Formula & Case & Theory & Remark & Result \\
\hline
amorphous In-Ga-Zn oxide (In:Ga:Zn = 5:1:6) & O atom (neighbours Zn at 1.96 Å (which has 3 O), Zn at 1.97 Å (4 O), In at 2.11 Å (5 O), In at 2.16 Å (5 O); 2.71 Å from the defect) at an O vacancy (charge 0; the missing O was bonded to 2 In and 2 Zn; nearest metals Zn at 1.7 Å, In at 1.8 Å, In at 2.0 Å, Zn at 2.4 Å and Zn at 3.1 Å), 1 eV broadening, energy scale calibrated to ZnO's measured peak & r2SCAN with half a core hole & not checked against measurements; a learned potential made the glass & peak cross-section of the O K-edge absorption (1st of 5 peaks) 1.05 Mb; peak cross-section of the O K-edge absorption (2nd of 5 peaks) 1.05 Mb; peak cross-section of the O K-edge absorption (3rd of 5 peaks) 1.13 Mb; peak cross-section of the O K-edge absorption (4th of 5 peaks) 0.65 Mb; peak cross-section of the O K-edge absorption (5th of 5 peaks) 0.41 Mb \\
amorphous In-Ga-Zn-O (In:Ga:Zn = 5:1:3) & O atom (neighbours Zn at 2.02 Å (which has 4 O), Zn at 2.06 Å (4 O), In at 2.20 Å (6 O)), pristine, quenched model 3, 1 eV broadening, energies calibrated against the measured ZnO peak & LAK with a full core hole on r2SCAN geometries & not checked against measurements; a learned potential made the glass & peak cross-section of the O K-edge absorption (1st of 3 peaks) 0.93 Mb; peak cross-section of the O K-edge absorption (2nd of 3 peaks) 0.66 Mb; peak cross-section of the O K-edge absorption (3rd of 3 peaks) 0.50 Mb \\
amorphous In-Ga-Zn-O (In:Ga:Zn = 1:1:4) & O atom (neighbours Ga at 1.81 Å (which has 4 O), Zn at 1.86 Å (4 O), Zn at 2.03 Å (5 O)), pristine, quenched model 1, 1 eV broadening, energies calibrated against the measured ZnO peak & LAK with a full core hole on r2SCAN geometries & not checked against measurements; a learned potential made the glass & peak cross-section of the O K-edge absorption (1st of 3 peaks) 1.15 Mb; peak cross-section of the O K-edge absorption (2nd of 3 peaks) 0.70 Mb; peak cross-section of the O K-edge absorption (3rd of 3 peaks) 0.44 Mb \\
amorphous In-Ga-Zn-O (In:Ga:Zn = 2:1:2) & O atom (neighbours Zn at 1.91 Å (which has 4 O), In at 2.14 Å (5 O), In at 2.21 Å (6 O), Zn at 2.24 Å (5 O)), pristine, quenched model 2, 1 eV broadening, energies calibrated against the measured ZnO peak & r2SCAN with half a core hole & not checked against measurements; a learned potential made the glass & peak cross-section of the O K-edge absorption (1st of 2 peaks) 1.09 Mb; peak cross-section of the O K-edge absorption (2nd of 2 peaks) 0.93 Mb \\
amorphous In-Ga oxide (In:Ga = 3:1) & O atom (neighbours Ga at 1.89 Å (which has 5 O), In at 2.11 Å (6 O), In at 2.15 Å (6 O)), defect-free, quenched sample 1, 1 eV broadening, energy scale calibrated to ZnO's measured peak & r2SCAN with half a core hole & not checked against measurements; a learned potential made the glass & peak cross-section of the O K-edge absorption (1st of 3 peaks) 1.07 Mb; peak cross-section of the O K-edge absorption (2nd of 3 peaks) 0.87 Mb; peak cross-section of the O K-edge absorption (3rd of 3 peaks) 0.75 Mb \\
a-InZnO (In:Zn = 1:3) & O atom (neighbours In at 2.13 Å (which has 6 O), In at 2.15 Å (6 O), In at 2.16 Å (6 O), Zn at 2.28 Å (3 O); 3.62 Å from the defect) at an O vacancy (charge 0; the missing O was bonded to 1 In and 3 Zn; nearest metals Zn at 1.7 Å, Zn at 1.9 Å, In at 2.2 Å, Zn at 2.4 Å and Zn at 3.1 Å), 1 eV broadening applied, energy calibrant: measured ZnO peak & r2SCAN with half a core hole & not checked against measurements; a learned potential made the glass; it may ionize in a larger cell & peak cross-section of the O K-edge absorption (1st of 3 peaks) 1.14 Mb; peak cross-section of the O K-edge absorption (2nd of 3 peaks) 1.02 Mb; peak cross-section of the O K-edge absorption (3rd of 3 peaks) 0.91 Mb \\
a-InGaZnO$_{4}$ & O atom (neighbours Ga at 1.79 Å (which has 4 O), Zn at 1.90 Å (5 O), Zn at 2.05 Å (5 O)), pristine, quenched model 3, 1 eV broadening, energies calibrated against the measured ZnO peak & LAK with a full core hole on r2SCAN geometries & not checked against measurements; a learned potential made the glass & peak cross-section of the O K-edge absorption (1st of 4 peaks) 0.88 Mb; peak cross-section of the O K-edge absorption (2nd of 4 peaks) 0.69 Mb; peak cross-section of the O K-edge absorption (3rd of 4 peaks) 0.43 Mb; peak cross-section of the O K-edge absorption (4th of 4 peaks) 0.47 Mb \\
a-Ga$_{2}$O$_{3}$ & O atom (neighbours Ga at 1.83 Å (which has 4 O), Ga at 1.88 Å (4 O), Ga at 2.01 Å (5 O)), pristine, quenched model 4, 1 eV broadening, energies calibrated against the measured ZnO peak & r2SCAN with half a core hole & not checked against measurements; a learned potential made the glass & peak cross-section of the O K-edge absorption (1st of 3 peaks) 1.28 Mb; peak cross-section of the O K-edge absorption (2nd of 3 peaks) 1.05 Mb; peak cross-section of the O K-edge absorption (3rd of 3 peaks) 0.79 Mb \\
amorphous In-Ga-Zn-O (In:Ga:Zn = 1:2:1) & O atom (of a hydroxyl; neighbours Ga at 1.92 Å (which has 4 O), Ga at 1.99 Å (5 O); H at 0.981 Å; 0.98 Å from the defect) at interstitial H (charge +1; as a hydroxyl; nearest metals Ga at 2.4 Å, Ga at 2.4 Å, Ga at 2.7 Å, Ga at 2.8 Å and Ga at 3.2 Å), 1 eV broadening applied, energy calibrant: measured ZnO peak & r2SCAN with a full core hole & not checked against measurements; a learned potential made the glass; includes a lasting rearrangement of the glass & peak cross-section of the O K-edge absorption (1st of 2 peaks) 1.41 Mb; peak cross-section of the O K-edge absorption (2nd of 2 peaks) 1.08 Mb \\
amorphous In-Ga-Zn-O (In:Ga:Zn = 2:1:1) & O atom (neighbours Ga at 1.87 Å (which has 5 O), In at 2.06 Å (6 O), In at 2.10 Å (5 O)), pristine, quenched model 3, 1 eV broadening, energies calibrated against the measured ZnO peak & r2SCAN with half a core hole & not checked against measurements; a learned potential made the glass & peak cross-section of the O K-edge absorption (1st of 3 peaks) 0.70 Mb; peak cross-section of the O K-edge absorption (2nd of 3 peaks) 0.82 Mb; peak cross-section of the O K-edge absorption (3rd of 3 peaks) 0.99 Mb \\
amorphous In-Ga-Zn-O (In:Ga:Zn = 4:2:3) & O atom (of a hydroxyl; neighbours Zn at 2.09 Å (which has 5 O), In at 2.18 Å (6 O), In at 2.34 Å (6 O); H at 0.994 Å; 0.99 Å from the defect) at interstitial H (charge +1; as a hydroxyl; nearest metals Zn at 2.3 Å, In at 2.6 Å, In at 2.6 Å, Zn at 2.6 Å and In at 3.0 Å), 1 eV broadening applied, energy calibrant: measured ZnO peak & r2SCAN with half a core hole & not checked against measurements; a learned potential made the glass; the structure isn't a minimum in HSE06; includes a lasting rearrangement of the glass & peak cross-section of the O K-edge absorption (1st of 2 peaks) 0.85 Mb; peak cross-section of the O K-edge absorption (2nd of 2 peaks) 1.19 Mb \\
amorphous In-Ga-Zn-O (In:Ga:Zn = 10:1:1) & O atom (neighbours In at 2.10 Å (which has 5 O), In at 2.15 Å (6 O), In at 2.19 Å (5 O), In at 2.32 Å (6 O)), pristine, quenched model 2, 1 eV broadening, energies calibrated against the measured ZnO peak & LAK with a full core hole on r2SCAN geometries & not checked against measurements; a learned potential made the glass & peak cross-section of the O K-edge absorption (1st of 3 peaks) 1.26 Mb; peak cross-section of the O K-edge absorption (2nd of 3 peaks) 0.59 Mb; peak cross-section of the O K-edge absorption (3rd of 3 peaks) 0.53 Mb \\